First-principles data

[CCSD(T)//ωB97X-D3(BJ)] the gas-phase dissociation 1-C4H8 → CH3CHCHCH2 + H, parent molecule: 1-butene (remark: not checked against measurements): D_0 = 3.57 eV
[PBE0-D3(BJ)//ωB97X-D3(BJ)] gas-phase dissociation AlMe2(StBu) → AlMe2 + StBu (remark: not checked against measurements): D_0 = 3.85 eV
[r²SCAN-D4//ωB97X-D3(BJ)] gas-phase dissociation CuCp(NH3) → CuCp + NH3 (remark: not checked against measurements): D_0 = 1.67 eV
[r²SCAN-D4//ωB97X-D3(BJ)] gas-phase dissociation Se(SiMe3) → Se + SiMe3 (remark: not checked against measurements): D_0 = 3.43 eV
[ωB97M-V//ωB97X-D3(BJ)] loss of one Te atom from Te(SH) to give SH in the gas phase (remark: not checked against measurements): D_0 = 2.27 eV
[ωB97M-V//ωB97X-D3(BJ)] gas-phase bond fission of BCl(NH2)2 yielding B(NH2)2 + Cl (remark: not checked against measurements): D_0 = 5.40 eV
[ωB97M-V//ωB97X-D3(BJ)] the gas-phase dissociation AlOF → AlF + O (remark: not checked against measurements): D_0 = 3.97 eV
[CCSD(T)//ωB97X-D3(BJ)] gas-phase bond fission of HfCl4(NH3) yielding HfCl3(NH3) + Cl (remark: not checked against measurements): D_0 = 5.18 eV